{"formula": "BePtS", "sg": "Pca21", "xc": "HSE06 hybrid DFT", "magnetic moment [μB per atom]": 0.0}
{"formula": "Na2PdSe2", "sg": "Cmc21", "xc": "vdW-DF-cx", "magnetic moment [μB per atom]": 0.0}
{"formula": "rhombohedral Pt3In2S2", "sg": "R-3m", "xc": "r2SCAN meta-GGA", "magnetic moment [μB per atom]": 0.0}
{"formula": "cubic TiPt6Sn", "sg": "Fm-3m", "xc": "r2SCAN meta-GGA", "magnetic moment [μB per atom]": 0.0}